Simulation summary

rev-vdW-DF2 gives MoOCl4 on H/Mo(110) at an H precoverage of 5.3 atoms/nm² (slab cell with a surface area of 1.12 nm²) (remark: an adsorbed state may be short-lived; it may split as it lands) a shortest Mo(adsorbate)–Mo(surface) bond length of 2.49 Å, a minimum bond length from adsorbed-species chlorine to surface molybdenum of 2.52 Å, a minimum bond length from adsorbed-species oxygen to surface molybdenum of 2.05 Å, a longest Mo-Cl bond length in the adsorbate of 2.61 Å and an adsorbate Mo–O bond length of 2.40 Å.